Simulation summary

At the r2SCAN ΔSCF on r2SCAN+rVV10 geometries level, a C atom (in C3H10N, which has no bond to the surface; bonded to 2 H, N and C) of reacted HNEtMe (turned into C3H10N (with H from the slab, with no bond to the surface)) on (101) surface of α-cristobalite SiO₂ with a single-silanol density of 4.9 nm⁻² (surface coverage 0.61 nm⁻²) (remark: not checked against measurements; other products may be lower) shows a core-level C 1s binding-energy shift (relative to C bonded to 2 H, N and C in gaseous HNEtMe) of 0.79 eV, an initial-state part of the C 1s shift (relative to C bonded to 2 H, N and C in gaseous HNEtMe) of 1.55 eV and a final-state (screening) part of the C 1s shift (relative to C bonded to 2 H, N and C in gaseous HNEtMe) of -0.76 eV. At the r2SCAN ΔSCF on r2SCAN+rVV10 geometries level, a C atom (in C4H9S; bonded to 2 H, C and S) of reacted BuSH (split into C4H9S (on W) and H (on W)) on clean W(110) surface (surface coverage 0.88 nm⁻²) (remark: not checked against measurements; other products may be lower) shows a core-level C 1s binding-energy shift (relative to C bonded to 2 H, C and S in gaseous BuSH, after adding the adsorbate-free surface's work function) of -1.44 eV, an initial-state part of the C 1s shift (relative to C bonded to 2 H, C and S in gaseous BuSH, after adding the adsorbate-free surface's work function) of 1.49 eV and a final-state (screening) part of the C 1s shift (relative to C bonded to 2 H, C and S in gaseous BuSH, after adding the adsorbate-free surface's work function) of -2.93 eV. According to RPBE ΔSCF on r2SCAN+rVV10 geometries, a C atom (bonded to 3 H and C) of intact adsorbed BuNH2 on bare Mo(110) (coverage 0.89 per nm²) (remark: not checked against measurements; the hole is probably overscreened in this small cell) has a core-level C 1s binding-energy shift (relative to C bonded to 3 H and C in gaseous BuNH2, after adding the adsorbate-free surface's work function) of -1.10 eV. At the HSE06 ΔSCF on r2SCAN+rVV10 geometries level, a C atom (bonded to 3 H and Al; one of 2 alike) of intact adsorbed AlMe2Cl on amorphous Al2O3 with 7.2 OH per nm² (coverage 0.90 per nm²) (remark: not checked against measurements; one small patch, and a learned potential made the glass; the surface is metastable, as it has a lower form; a bond of the surface opens) shows a C 1s binding energy shift relative to C bonded to 3 H and Al in gas-phase AlMe2Cl of -1.45 eV.